Relaxed structures from a DFT study of these cases:
- a 2-atom Mg cluster on Ru(0001), with a quarter layer of O in hcp hollows (2×2)
- a single Mg adatom on Ru(0001), with a quarter layer of O in hcp hollows (2×2)
- a 3-atom Mg cluster on Ru(0001), with a quarter layer of O in hcp hollows (2×2)
- a 4-atom Mg cluster on Ru(0001), with a quarter layer of O in hcp hollows (2×2)
- a 5-atom Mg cluster on Ru(0001), with a quarter layer of O in hcp hollows (2×2)
- a 6-atom Mg cluster on Ru(0001), with a quarter layer of O in hcp hollows (2×2)

They can include metastable forms and reference structures, such as a clean host or a free molecule. Learned potentials proposed many of the starting structures, and made any amorphous part.

A slab (Mg4O4Ru64), relaxed in r2SCAN+rVV10 with the first 32 atoms held:
72
Lattice="10.788 0 0 -5.394 9.3427 0 0 0 26" pbc="T T F"
Ru -0.004 1.56 2
Ru 2.693 1.56 2
Ru 5.39 1.56 2
Ru 8.087 1.56 2
Ru -1.353 3.896 2
Ru 1.344 3.896 2
Ru 4.041 3.896 2
Ru 6.738 3.896 2
Ru -2.701 6.231 2
Ru -0.004 6.231 2
Ru 2.693 6.231 2
Ru 5.39 6.231 2
Ru -4.05 8.567 2
Ru -1.353 8.567 2
Ru 1.344 8.567 2
Ru 4.041 8.567 2
Ru 1.344 0.781 4.126
Ru 4.041 0.781 4.126
Ru 6.738 0.781 4.126
Ru 9.435 0.781 4.126
Ru -0.004 3.117 4.126
Ru 2.693 3.117 4.126
Ru 5.39 3.117 4.126
Ru 8.087 3.117 4.126
Ru -1.353 5.453 4.126
Ru 1.344 5.453 4.126
Ru 4.041 5.453 4.126
Ru 6.738 5.453 4.126
Ru -2.701 7.788 4.126
Ru -0.004 7.788 4.126
Ru 2.693 7.788 4.126
Ru 5.39 7.788 4.126
Ru -0.008 1.56 6.226
Ru 5.376 1.57 6.22
Ru -2.715 6.226 6.203
Ru 0.01 6.212 6.23
Ru 2.693 6.218 6.22
Ru -1.363 8.591 6.23
Ru 1.348 8.57 6.215
Ru 2.685 1.535 6.271
Ru 8.098 1.541 6.262
Ru -1.331 3.898 6.257
Ru 1.318 3.903 6.271
Ru 4.06 3.909 6.256
Ru 6.709 3.905 6.264
Ru 5.381 6.202 6.265
Ru -4.038 8.588 6.257
Ru 4.03 8.588 6.262
Ru -0.009 7.786 8.235
Ru 6.766 0.723 8.312
Ru 2.693 3.118 8.271
Ru 8.076 3.127 8.318
Ru -1.326 5.497 8.285
Ru 6.747 5.459 8.343
Ru -2.651 7.79 8.283
Ru 2.654 7.844 8.314
Ru 5.394 7.775 8.319
Ru 1.442 0.725 8.394
Ru 9.344 0.729 8.426
Ru 3.994 0.761 8.379
Ru -0.005 3.23 8.395
Ru 5.373 3.186 8.375
Ru 1.298 5.422 8.38
Ru 4.095 5.404 8.376
O 0.029 1.579 9.49
O 5.385 1.559 9.686
O 2.691 6.225 9.68
O -2.695 6.23 10.033
Mg 7.091 2.001 10.582
Mg -2.085 4.461 10.589
Mg 3.921 7.487 10.582
Mg -3.931 7.633 10.59

A slab (Mg4O4Ru64, net moment 1.7 μB), relaxed in r2SCAN+rVV10 with the first 32 atoms held:
72
Lattice="10.788 0 0 -5.394 9.3427 0 0 0 26" pbc="T T F"
Ru -0.004 1.56 2
Ru 2.693 1.56 2
Ru 5.39 1.56 2
Ru 8.087 1.56 2
Ru -1.353 3.896 2
Ru 1.344 3.896 2
Ru 4.041 3.896 2
Ru 6.738 3.896 2
Ru -2.701 6.231 2
Ru -0.004 6.231 2
Ru 2.693 6.231 2
Ru 5.39 6.231 2
Ru -4.05 8.567 2
Ru -1.353 8.567 2
Ru 1.344 8.567 2
Ru 4.041 8.567 2
Ru 1.344 0.781 4.126
Ru 4.041 0.781 4.126
Ru 6.738 0.781 4.126
Ru 9.435 0.781 4.126
Ru -0.004 3.117 4.126
Ru 2.693 3.117 4.126
Ru 5.39 3.117 4.126
Ru 8.087 3.117 4.126
Ru -1.353 5.453 4.126
Ru 1.344 5.453 4.126
Ru 4.041 5.453 4.126
Ru 6.738 5.453 4.126
Ru -2.701 7.788 4.126
Ru -0.004 7.788 4.126
Ru 2.693 7.788 4.126
Ru 5.39 7.788 4.126
Ru 2.708 1.542 6.244
Ru -0.015 1.562 6.217
Ru 5.39 1.56 6.229
Ru 6.715 3.891 6.244
Ru -2.694 6.239 6.217
Ru 2.696 6.221 6.217
Ru 1.352 8.589 6.244
Ru 8.088 1.533 6.264
Ru -1.327 3.909 6.256
Ru 1.32 3.911 6.256
Ru 4.064 3.91 6.264
Ru -0.005 6.202 6.256
Ru 5.387 6.218 6.262
Ru -4.037 8.571 6.262
Ru -1.376 8.579 6.264
Ru 4.032 8.575 6.262
Ru 1.42 0.785 8.309
Ru 2.692 3.123 8.259
Ru 8.092 3.115 8.259
Ru 6.703 5.385 8.309
Ru -0.009 7.784 8.259
Ru 2.652 7.852 8.309
Ru 3.956 0.732 8.366
Ru 6.824 0.732 8.366
Ru 9.361 0.736 8.4
Ru -0.003 3.215 8.368
Ru 5.39 3.215 8.366
Ru -1.269 5.402 8.369
Ru 1.259 5.405 8.369
Ru 4.117 5.411 8.399
Ru 5.39 7.788 8.402
Ru -2.704 7.875 8.399
O 5.39 1.56 9.476
O 0.004 1.639 9.629
O -2.637 6.184 9.629
O 2.62 6.199 9.629
Mg 0.574 0.118 10.729
Mg 6.548 6.453 10.729
Mg 3.651 7.455 10.729
Mg 5.387 7.79 13.127

A slab (Mg4O4Ru64), relaxed in r2SCAN+rVV10 with the first 32 atoms held:
72
Lattice="10.788 0 0 -5.394 9.3427 0 0 0 26" pbc="T T F"
Ru -0.004 1.56 2
Ru 2.693 1.56 2
Ru 5.39 1.56 2
Ru 8.087 1.56 2
Ru -1.353 3.896 2
Ru 1.344 3.896 2
Ru 4.041 3.896 2
Ru 6.738 3.896 2
Ru -2.701 6.231 2
Ru -0.004 6.231 2
Ru 2.693 6.231 2
Ru 5.39 6.231 2
Ru -4.05 8.567 2
Ru -1.353 8.567 2
Ru 1.344 8.567 2
Ru 4.041 8.567 2
Ru 1.344 0.781 4.126
Ru 4.041 0.781 4.126
Ru 6.738 0.781 4.126
Ru 9.435 0.781 4.126
Ru -0.004 3.117 4.126
Ru 2.693 3.117 4.126
Ru 5.39 3.117 4.126
Ru 8.087 3.117 4.126
Ru -1.353 5.453 4.126
Ru 1.344 5.453 4.126
Ru 4.041 5.453 4.126
Ru 6.738 5.453 4.126
Ru -2.701 7.788 4.126
Ru -0.004 7.788 4.126
Ru 2.693 7.788 4.126
Ru 5.39 7.788 4.126
Ru 2.69 1.561 6.229
Ru 5.403 1.571 6.193
Ru 1.338 3.898 6.225
Ru 4.058 3.89 6.233
Ru -2.703 6.216 6.206
Ru -4.046 8.569 6.244
Ru -1.36 8.556 6.214
Ru 1.355 8.591 6.229
Ru 4.039 8.572 6.245
Ru 8.075 1.546 6.251
Ru -0.01 1.561 6.263
Ru -1.347 3.912 6.266
Ru 6.721 3.903 6.285
Ru -0.014 6.207 6.256
Ru 2.689 6.234 6.252
Ru 5.394 6.224 6.273
Ru 4.041 0.732 8.248
Ru 1.374 0.802 8.295
Ru 9.407 0.806 8.33
Ru -0.003 3.114 8.326
Ru 8.122 3.099 8.302
Ru 2.649 3.158 8.306
Ru 4.035 5.386 8.314
Ru 1.349 5.452 8.317
Ru -2.67 7.814 8.279
Ru 0.032 7.766 8.27
Ru 2.637 7.834 8.304
Ru 6.742 0.768 8.391
Ru 5.366 3.178 8.414
Ru 6.696 5.434 8.399
Ru -1.358 5.463 8.382
Ru 5.377 7.836 8.357
O 5.246 1.551 9.7
O -2.754 6.338 9.744
Mg 3.863 6.869 10.495
Mg 3.264 1.529 10.57
Mg 0.184 0.518 10.741
Mg -3.471 7.869 10.852
O 5.382 7.908 10.851
O 2.023 0.391 11.428

A slab (Mg4O4Ru64), relaxed in RPBE with the first 32 atoms held:
72
Lattice="10.788 0 0 -5.394 9.3427 0 0 0 26" pbc="T T F"
Ru -0.004 1.56 2
Ru 2.693 1.56 2
Ru 5.39 1.56 2
Ru 8.087 1.56 2
Ru -1.353 3.896 2
Ru 1.344 3.896 2
Ru 4.041 3.896 2
Ru 6.738 3.896 2
Ru -2.701 6.231 2
Ru -0.004 6.231 2
Ru 2.693 6.231 2
Ru 5.39 6.231 2
Ru -4.05 8.567 2
Ru -1.353 8.567 2
Ru 1.344 8.567 2
Ru 4.041 8.567 2
Ru 1.344 0.781 4.126
Ru 4.041 0.781 4.126
Ru 6.738 0.781 4.126
Ru 9.435 0.781 4.126
Ru -0.004 3.117 4.126
Ru 2.693 3.117 4.126
Ru 5.39 3.117 4.126
Ru 8.087 3.117 4.126
Ru -1.353 5.453 4.126
Ru 1.344 5.453 4.126
Ru 4.041 5.453 4.126
Ru 6.738 5.453 4.126
Ru -2.701 7.788 4.126
Ru -0.004 7.788 4.126
Ru 2.693 7.788 4.126
Ru 5.39 7.788 4.126
Ru 2.692 1.544 6.324
Ru 8.103 1.547 6.337
Ru -0.008 1.557 6.265
Ru 5.384 1.569 6.256
Ru -1.338 3.888 6.293
Ru 1.33 3.903 6.324
Ru 4.055 3.903 6.314
Ru 6.724 3.898 6.305
Ru -2.707 6.228 6.283
Ru 0.007 6.219 6.275
Ru 2.698 6.222 6.257
Ru 5.385 6.217 6.306
Ru -4.049 8.583 6.293
Ru -1.358 8.582 6.274
Ru 1.351 8.57 6.27
Ru 4.038 8.586 6.338
Ru -0.042 7.767 8.341
Ru 6.736 0.734 8.396
Ru 2.701 3.122 8.366
Ru 6.721 5.441 8.406
Ru -1.309 5.463 8.368
Ru -2.671 7.823 8.369
Ru 2.651 7.81 8.397
Ru 1.416 0.736 8.475
Ru 3.999 0.76 8.476
Ru 5.385 3.148 8.453
Ru -0.007 3.203 8.476
Ru 8.09 3.175 8.458
Ru 1.305 5.427 8.477
Ru 4.066 5.433 8.454
Ru 5.444 7.76 8.459
Ru 9.358 0.736 8.56
O 0.048 1.59 9.67
O 5.373 1.538 9.855
O 2.666 6.229 9.856
Mg 7.14 2.023 10.697
Mg 3.973 7.513 10.697
Mg -2.233 4.768 10.86
Mg -3.727 7.318 10.86
O -3.028 6.015 11.991

A slab (Mg4O4Ru64), relaxed in PBEsol with the first 32 atoms held:
72
Lattice="10.788 0 0 -5.394 9.3427 0 0 0 26" pbc="T T F"
Ru -0.004 1.56 2
Ru 2.693 1.56 2
Ru 5.39 1.56 2
Ru 8.087 1.56 2
Ru -1.353 3.896 2
Ru 1.344 3.896 2
Ru 4.041 3.896 2
Ru 6.738 3.896 2
Ru -2.701 6.231 2
Ru -0.004 6.231 2
Ru 2.693 6.231 2
Ru 5.39 6.231 2
Ru -4.05 8.567 2
Ru -1.353 8.567 2
Ru 1.344 8.567 2
Ru 4.041 8.567 2
Ru 1.344 0.781 4.126
Ru 4.041 0.781 4.126
Ru 6.738 0.781 4.126
Ru 9.435 0.781 4.126
Ru -0.004 3.117 4.126
Ru 2.693 3.117 4.126
Ru 5.39 3.117 4.126
Ru 8.087 3.117 4.126
Ru -1.353 5.453 4.126
Ru 1.344 5.453 4.126
Ru 4.041 5.453 4.126
Ru 6.738 5.453 4.126
Ru -2.701 7.788 4.126
Ru -0.004 7.788 4.126
Ru 2.693 7.788 4.126
Ru 5.39 7.788 4.126
Ru -0.006 1.558 6.22
Ru 5.379 1.569 6.212
Ru -1.329 3.896 6.248
Ru -2.713 6.224 6.199
Ru 0.011 6.213 6.225
Ru 2.696 6.216 6.212
Ru -4.037 8.585 6.248
Ru -1.36 8.588 6.225
Ru 1.348 8.569 6.213
Ru 2.686 1.536 6.265
Ru 8.1 1.538 6.256
Ru 1.321 3.901 6.265
Ru 4.061 3.906 6.252
Ru 6.71 3.905 6.257
Ru 5.385 6.201 6.258
Ru 4.03 8.588 6.256
Ru -0.01 7.784 8.229
Ru 6.756 0.726 8.299
Ru 2.695 3.117 8.265
Ru 8.079 3.127 8.302
Ru -1.324 5.495 8.27
Ru 6.75 5.458 8.341
Ru -2.65 7.79 8.27
Ru 2.654 7.83 8.298
Ru 5.396 7.776 8.303
Ru 1.435 0.729 8.38
Ru 9.35 0.731 8.417
Ru 4.004 0.764 8.361
Ru -0.004 3.22 8.381
Ru 5.375 3.173 8.36
Ru 1.311 5.428 8.362
Ru 4.086 5.41 8.362
O 0.029 1.577 9.481
O 5.381 1.56 9.669
O 2.69 6.222 9.667
O -2.713 6.219 9.983
Mg 7.119 2 10.56
Mg -2.069 4.446 10.569
Mg 3.936 7.511 10.56
Mg -3.932 7.655 10.57

A slab (Mg4O4Ru64, net moment 1.4 μB), relaxed in RPBE with the first 32 atoms held:
72
Lattice="10.788 0 0 -5.394 9.3427 0 0 0 26" pbc="T T F"
Ru -0.004 1.56 2
Ru 2.693 1.56 2
Ru 5.39 1.56 2
Ru 8.087 1.56 2
Ru -1.353 3.896 2
Ru 1.344 3.896 2
Ru 4.041 3.896 2
Ru 6.738 3.896 2
Ru -2.701 6.231 2
Ru -0.004 6.231 2
Ru 2.693 6.231 2
Ru 5.39 6.231 2
Ru -4.05 8.567 2
Ru -1.353 8.567 2
Ru 1.344 8.567 2
Ru 4.041 8.567 2
Ru 1.344 0.781 4.126
Ru 4.041 0.781 4.126
Ru 6.738 0.781 4.126
Ru 9.435 0.781 4.126
Ru -0.004 3.117 4.126
Ru 2.693 3.117 4.126
Ru 5.39 3.117 4.126
Ru 8.087 3.117 4.126
Ru -1.353 5.453 4.126
Ru 1.344 5.453 4.126
Ru 4.041 5.453 4.126
Ru 6.738 5.453 4.126
Ru -2.701 7.788 4.126
Ru -0.004 7.788 4.126
Ru 2.693 7.788 4.126
Ru 5.39 7.788 4.126
Ru 2.709 1.547 6.297
Ru 8.089 1.537 6.319
Ru -0.014 1.563 6.257
Ru 5.39 1.56 6.27
Ru -1.332 3.906 6.304
Ru 1.325 3.908 6.304
Ru 4.06 3.909 6.319
Ru 6.719 3.889 6.297
Ru -2.694 6.238 6.258
Ru -0.006 6.208 6.305
Ru 2.695 6.221 6.258
Ru 5.386 6.224 6.318
Ru -4.041 8.567 6.317
Ru -1.374 8.576 6.319
Ru 1.348 8.587 6.297
Ru 4.037 8.574 6.317
Ru 1.4 0.798 8.395
Ru 2.691 3.125 8.351
Ru 8.094 3.114 8.351
Ru 6.724 5.396 8.397
Ru -0.01 7.783 8.351
Ru 2.65 7.829 8.396
Ru 3.966 0.738 8.463
Ru 6.814 0.737 8.463
Ru 9.375 0.748 8.512
Ru -0.004 3.19 8.46
Ru 5.39 3.204 8.463
Ru -1.289 5.415 8.461
Ru 1.28 5.416 8.461
Ru 4.1 5.417 8.511
Ru 5.39 7.788 8.505
Ru -2.7 7.857 8.511
O 5.39 1.56 9.636
O 0.015 1.646 9.805
O -2.635 6.173 9.805
O 2.609 6.204 9.805
Mg 0.692 0.08 10.874
Mg 6.461 6.372 10.878
Mg 3.629 7.569 10.877
Mg 5.395 7.796 13.348

A slab (Mg4O4Ru64, net moment 1.2 μB), relaxed in PBEsol with the first 32 atoms held:
72
Lattice="10.788 0 0 -5.394 9.3427 0 0 0 26" pbc="T T F"
Ru -0.004 1.56 2
Ru 2.693 1.56 2
Ru 5.39 1.56 2
Ru 8.087 1.56 2
Ru -1.353 3.896 2
Ru 1.344 3.896 2
Ru 4.041 3.896 2
Ru 6.738 3.896 2
Ru -2.701 6.231 2
Ru -0.004 6.231 2
Ru 2.693 6.231 2
Ru 5.39 6.231 2
Ru -4.05 8.567 2
Ru -1.353 8.567 2
Ru 1.344 8.567 2
Ru 4.041 8.567 2
Ru 1.344 0.781 4.126
Ru 4.041 0.781 4.126
Ru 6.738 0.781 4.126
Ru 9.435 0.781 4.126
Ru -0.004 3.117 4.126
Ru 2.693 3.117 4.126
Ru 5.39 3.117 4.126
Ru 8.087 3.117 4.126
Ru -1.353 5.453 4.126
Ru 1.344 5.453 4.126
Ru 4.041 5.453 4.126
Ru 6.738 5.453 4.126
Ru -2.701 7.788 4.126
Ru -0.004 7.788 4.126
Ru 2.693 7.788 4.126
Ru 5.39 7.788 4.126
Ru 2.71 1.545 6.236
Ru -0.016 1.563 6.212
Ru 5.39 1.56 6.224
Ru -1.329 3.908 6.248
Ru 1.322 3.91 6.248
Ru 6.718 3.888 6.236
Ru -2.693 6.24 6.213
Ru -0.006 6.205 6.248
Ru 2.696 6.22 6.213
Ru 1.348 8.588 6.236
Ru 8.09 1.534 6.257
Ru 4.062 3.911 6.257
Ru 5.386 6.222 6.256
Ru -4.04 8.568 6.256
Ru -1.376 8.577 6.257
Ru 4.035 8.575 6.256
Ru 3.961 0.735 8.35
Ru 6.818 0.735 8.35
Ru 1.416 0.795 8.293
Ru 2.691 3.124 8.25
Ru 8.094 3.114 8.25
Ru 5.39 3.21 8.35
Ru 6.715 5.384 8.293
Ru -0.01 7.784 8.25
Ru 2.645 7.843 8.293
Ru 9.365 0.74 8.393
Ru -0.004 3.204 8.35
Ru -1.278 5.409 8.351
Ru 1.269 5.41 8.351
Ru 4.113 5.412 8.393
Ru 5.39 7.788 8.388
Ru -2.702 7.87 8.393
O 5.389 1.56 9.458
O 0.003 1.639 9.613
O -2.636 6.186 9.613
O 2.622 6.197 9.613
Mg 0.613 0.083 10.687
Mg 6.498 6.434 10.686
Mg 3.663 7.506 10.687
Mg 5.393 7.792 13.118

A slab (Mg5O4Ru64), relaxed in r2SCAN+rVV10 with the first 32 atoms held:
73
Lattice="10.788 0 0 -5.394 9.3427 0 0 0 26" pbc="T T F"
Ru -0.004 1.56 2
Ru 2.693 1.56 2
Ru 5.39 1.56 2
Ru 8.087 1.56 2
Ru -1.353 3.896 2
Ru 1.344 3.896 2
Ru 4.041 3.896 2
Ru 6.738 3.896 2
Ru -2.701 6.231 2
Ru -0.004 6.231 2
Ru 2.693 6.231 2
Ru 5.39 6.231 2
Ru -4.05 8.567 2
Ru -1.353 8.567 2
Ru 1.344 8.567 2
Ru 4.041 8.567 2
Ru 1.344 0.781 4.126
Ru 4.041 0.781 4.126
Ru 6.738 0.781 4.126
Ru 9.435 0.781 4.126
Ru -0.004 3.117 4.126
Ru 2.693 3.117 4.126
Ru 5.39 3.117 4.126
Ru 8.087 3.117 4.126
Ru -1.353 5.453 4.126
Ru 1.344 5.453 4.126
Ru 4.041 5.453 4.126
Ru 6.738 5.453 4.126
Ru -2.701 7.788 4.126
Ru -0.004 7.788 4.126
Ru 2.693 7.788 4.126
Ru 5.39 7.788 4.126
Ru 2.679 1.541 6.238
Ru -0.002 1.55 6.197
Ru 5.386 1.562 6.198
Ru 1.342 3.897 6.216
Ru 4.051 3.917 6.238
Ru -2.7 6.23 6.23
Ru 2.702 6.234 6.197
Ru 8.087 1.536 6.256
Ru -1.353 3.918 6.257
Ru 6.728 3.913 6.261
Ru -0.024 6.22 6.257
Ru 5.393 6.216 6.271
Ru -4.035 8.571 6.271
Ru -1.373 8.567 6.261
Ru 1.365 8.578 6.256
Ru 4.021 8.578 6.268
Ru 2.693 3.117 8.236
Ru 4.022 0.807 8.301
Ru 6.704 0.801 8.34
Ru 0.025 3.141 8.295
Ru 5.358 3.12 8.3
Ru 8.076 3.103 8.324
Ru 1.339 5.415 8.295
Ru 0.003 7.805 8.324
Ru 5.375 7.797 8.293
Ru 1.364 0.757 8.378
Ru 9.467 0.791 8.37
Ru -1.251 5.394 8.444
Ru 4.072 5.447 8.378
Ru 6.63 5.392 8.391
Ru 2.7 7.755 8.37
Ru -2.703 7.912 8.391
O -2.75 6.259 9.467
O 0.08 1.632 9.751
O 2.671 6.123 9.751
O 5.22 1.658 9.984
Mg 6.662 2.826 10.626
Mg -1.203 2.866 10.61
Mg 0.96 6.613 10.61
Mg -0.463 9.168 10.627
Mg 2.759 9.305 10.603

A slab (Mg5O4Ru64), relaxed in r2SCAN+rVV10 with the first 32 atoms held:
73
Lattice="10.788 0 0 -5.394 9.3427 0 0 0 26" pbc="T T F"
Ru -0.004 1.56 2
Ru 2.693 1.56 2
Ru 5.39 1.56 2
Ru 8.087 1.56 2
Ru -1.353 3.896 2
Ru 1.344 3.896 2
Ru 4.041 3.896 2
Ru 6.738 3.896 2
Ru -2.701 6.231 2
Ru -0.004 6.231 2
Ru 2.693 6.231 2
Ru 5.39 6.231 2
Ru -4.05 8.567 2
Ru -1.353 8.567 2
Ru 1.344 8.567 2
Ru 4.041 8.567 2
Ru 1.344 0.781 4.126
Ru 4.041 0.781 4.126
Ru 6.738 0.781 4.126
Ru 9.435 0.781 4.126
Ru -0.004 3.117 4.126
Ru 2.693 3.117 4.126
Ru 5.39 3.117 4.126
Ru 8.087 3.117 4.126
Ru -1.353 5.453 4.126
Ru 1.344 5.453 4.126
Ru 4.041 5.453 4.126
Ru 6.738 5.453 4.126
Ru -2.701 7.788 4.126
Ru -0.004 7.788 4.126
Ru 2.693 7.788 4.126
Ru 5.39 7.788 4.126
Ru 0.001 1.547 6.221
Ru 2.691 1.534 6.236
Ru 8.092 1.54 6.241
Ru 5.384 1.566 6.216
Ru -1.331 3.883 6.234
Ru 1.343 3.912 6.238
Ru -2.701 6.246 6.201
Ru -0.011 6.216 6.224
Ru 2.696 6.237 6.226
Ru 5.37 6.225 6.241
Ru 4.074 3.906 6.266
Ru 6.718 3.896 6.256
Ru -4.033 8.579 6.263
Ru -1.373 8.579 6.267
Ru 1.365 8.57 6.27
Ru 4.025 8.571 6.267
Ru 6.824 0.762 8.344
Ru 0.05 3.134 8.303
Ru 2.706 3.109 8.284
Ru 8.11 3.099 8.313
Ru -1.381 5.412 8.277
Ru 1.281 5.455 8.312
Ru 6.725 5.509 8.278
Ru -0.028 7.764 8.318
Ru 5.396 7.785 8.27
Ru 9.364 0.743 8.38
Ru 1.42 0.757 8.374
Ru 3.963 0.773 8.367
Ru 5.39 3.176 8.438
Ru 4.108 5.404 8.383
Ru -2.707 7.763 8.361
Ru 2.695 7.849 8.415
O -0.013 1.496 9.674
O 5.396 1.52 9.68
O 2.73 6.206 9.669
O -2.67 6.14 9.929
Mg 7.271 4.412 10.557
Mg 2.19 4.464 10.57
Mg 0.304 9.122 10.565
Mg -1.025 2.878 10.678
Mg -0.778 6.316 10.66

A slab (Mg5O4Ru64), relaxed in r2SCAN+rVV10 with the first 32 atoms held:
73
Lattice="10.788 0 0 -5.394 9.3427 0 0 0 26" pbc="T T F"
Ru -0.004 1.56 2
Ru 2.693 1.56 2
Ru 5.39 1.56 2
Ru 8.087 1.56 2
Ru -1.353 3.896 2
Ru 1.344 3.896 2
Ru 4.041 3.896 2
Ru 6.738 3.896 2
Ru -2.701 6.231 2
Ru -0.004 6.231 2
Ru 2.693 6.231 2
Ru 5.39 6.231 2
Ru -4.05 8.567 2
Ru -1.353 8.567 2
Ru 1.344 8.567 2
Ru 4.041 8.567 2
Ru 1.344 0.781 4.126
Ru 4.041 0.781 4.126
Ru 6.738 0.781 4.126
Ru 9.435 0.781 4.126
Ru -0.004 3.117 4.126
Ru 2.693 3.117 4.126
Ru 5.39 3.117 4.126
Ru 8.087 3.117 4.126
Ru -1.353 5.453 4.126
Ru 1.344 5.453 4.126
Ru 4.041 5.453 4.126
Ru 6.738 5.453 4.126
Ru -2.701 7.788 4.126
Ru -0.004 7.788 4.126
Ru 2.693 7.788 4.126
Ru 5.39 7.788 4.126
Ru 2.688 1.567 6.248
Ru 8.096 1.554 6.243
Ru -1.335 3.907 6.25
Ru 1.348 3.888 6.248
Ru 4.025 3.886 6.229
Ru 6.736 3.908 6.222
Ru -2.703 6.23 6.205
Ru 5.399 6.223 6.222
Ru -4.031 8.577 6.25
Ru 1.348 8.569 6.249
Ru 4.041 8.578 6.244
Ru -0.014 1.554 6.268
Ru 5.384 1.561 6.251
Ru -0.013 6.231 6.255
Ru 2.69 6.226 6.251
Ru -1.357 8.56 6.255
Ru 3.995 0.736 8.32
Ru 1.366 0.753 8.319
Ru 6.724 0.775 8.307
Ru -0.018 3.15 8.319
Ru 2.707 3.125 8.334
Ru 8.077 3.121 8.255
Ru 5.405 3.18 8.299
Ru 1.282 5.435 8.32
Ru 4.103 5.435 8.299
Ru 0.053 7.821 8.313
Ru 2.68 7.78 8.307
Ru 5.389 7.778 8.255
Ru 9.416 0.77 8.405
Ru -1.27 5.402 8.375
Ru 6.659 5.407 8.365
Ru -2.704 7.885 8.375
O -2.694 6.235 9.48
O 9.244 0.67 10.587
Mg 5.111 1.689 10.57
Mg 2.661 5.925 10.57
Mg 8.153 2.246 10.725
Mg 4.666 8.278 10.725
Mg 2.113 9.011 11.121
O 6.657 1.334 11.561
O 3.128 7.441 11.561

A slab (Mg5O4Ru64, net moment 0.5 μB), relaxed in r2SCAN+rVV10 with the first 32 atoms held:
73
Lattice="10.788 0 0 -5.394 9.3427 0 0 0 26" pbc="T T F"
Ru -0.004 1.56 2
Ru 2.693 1.56 2
Ru 5.39 1.56 2
Ru 8.087 1.56 2
Ru -1.353 3.896 2
Ru 1.344 3.896 2
Ru 4.041 3.896 2
Ru 6.738 3.896 2
Ru -2.701 6.231 2
Ru -0.004 6.231 2
Ru 2.693 6.231 2
Ru 5.39 6.231 2
Ru -4.05 8.567 2
Ru -1.353 8.567 2
Ru 1.344 8.567 2
Ru 4.041 8.567 2
Ru 1.344 0.781 4.126
Ru 4.041 0.781 4.126
Ru 6.738 0.781 4.126
Ru 9.435 0.781 4.126
Ru -0.004 3.117 4.126
Ru 2.693 3.117 4.126
Ru 5.39 3.117 4.126
Ru 8.087 3.117 4.126
Ru -1.353 5.453 4.126
Ru 1.344 5.453 4.126
Ru 4.041 5.453 4.126
Ru 6.738 5.453 4.126
Ru -2.701 7.788 4.126
Ru -0.004 7.788 4.126
Ru 2.693 7.788 4.126
Ru 5.39 7.788 4.126
Ru 0 1.562 6.21
Ru 5.388 1.553 6.214
Ru 1.323 3.894 6.241
Ru 4.049 3.912 6.236
Ru -2.704 6.231 6.23
Ru 2.699 6.233 6.217
Ru 2.69 1.532 6.26
Ru 8.083 1.534 6.252
Ru -1.336 3.911 6.254
Ru 6.718 3.914 6.265
Ru -0.008 6.213 6.27
Ru 5.394 6.206 6.263
Ru -4.032 8.579 6.271
Ru -1.377 8.578 6.251
Ru 1.363 8.575 6.255
Ru 4.02 8.575 6.259
Ru 2.692 3.118 8.252
Ru 8.092 3.107 8.282
Ru 5.355 3.199 8.327
Ru 1.279 5.381 8.337
Ru 0.003 7.805 8.286
Ru 5.374 7.786 8.277
Ru 1.43 0.732 8.371
Ru 3.977 0.735 8.376
Ru 6.785 0.77 8.4
Ru 9.396 0.752 8.35
Ru -0.016 3.203 8.366
Ru -1.275 5.406 8.391
Ru 4.109 5.413 8.37
Ru 6.648 5.401 8.391
Ru 2.694 7.849 8.403
Ru -2.692 7.888 8.371
O 0.033 1.569 9.522
O -2.726 6.247 9.496
O 2.694 6.137 9.64
O 5.321 1.621 9.651
Mg 6.675 2.78 10.616
Mg 1.084 6.824 10.619
Mg 8.291 0.081 10.686
Mg 1.418 8.095 13.314
Mg 7.134 1.642 13.367

A slab (Mg5O4Ru64, net moment 2.4 μB), relaxed in r2SCAN+rVV10 with the first 32 atoms held:
73
Lattice="10.788 0 0 -5.394 9.3427 0 0 0 26" pbc="T T F"
Ru -0.004 1.56 2
Ru 2.693 1.56 2
Ru 5.39 1.56 2
Ru 8.087 1.56 2
Ru -1.353 3.896 2
Ru 1.344 3.896 2
Ru 4.041 3.896 2
Ru 6.738 3.896 2
Ru -2.701 6.231 2
Ru -0.004 6.231 2
Ru 2.693 6.231 2
Ru 5.39 6.231 2
Ru -4.05 8.567 2
Ru -1.353 8.567 2
Ru 1.344 8.567 2
Ru 4.041 8.567 2
Ru 1.344 0.781 4.126
Ru 4.041 0.781 4.126
Ru 6.738 0.781 4.126
Ru 9.435 0.781 4.126
Ru -0.004 3.117 4.126
Ru 2.693 3.117 4.126
Ru 5.39 3.117 4.126
Ru 8.087 3.117 4.126
Ru -1.353 5.453 4.126
Ru 1.344 5.453 4.126
Ru 4.041 5.453 4.126
Ru 6.738 5.453 4.126
Ru -2.701 7.788 4.126
Ru -0.004 7.788 4.126
Ru 2.693 7.788 4.126
Ru 5.39 7.788 4.126
Ru 2.683 1.542 6.248
Ru -0.005 1.556 6.231
Ru 5.387 1.567 6.216
Ru 6.713 3.905 6.248
Ru -2.701 6.236 6.21
Ru -0.005 6.204 6.248
Ru 2.691 6.235 6.212
Ru 1.368 8.567 6.24
Ru 8.095 1.539 6.255
Ru -1.331 3.902 6.254
Ru 1.331 3.901 6.272
Ru 4.059 3.906 6.253
Ru 5.39 6.21 6.266
Ru -4.027 8.58 6.273
Ru -1.377 8.575 6.257
Ru 4.023 8.579 6.272
Ru 6.772 0.736 8.336
Ru 3.992 0.779 8.346
Ru 2.713 3.117 8.273
Ru 8.078 3.126 8.271
Ru -0.002 7.781 8.253
Ru 5.389 7.787 8.285
Ru 1.433 0.735 8.367
Ru 9.35 0.737 8.39
Ru -0.008 3.211 8.373
Ru 5.386 3.158 8.391
Ru -1.276 5.406 8.372
Ru 1.258 5.411 8.373
Ru 4.086 5.425 8.359
Ru 6.698 5.429 8.362
Ru -2.692 7.885 8.393
Ru 2.691 7.88 8.38
O 0.018 1.543 9.494
O -2.687 6.248 9.533
O 2.673 6.244 9.524
O 5.403 1.485 9.83
Mg 7.112 2.257 10.63
Mg -0.203 8.963 10.613
Mg 5.352 4.964 10.665
Mg 5.994 3.654 13.245
Mg 6.134 0.666 13.276
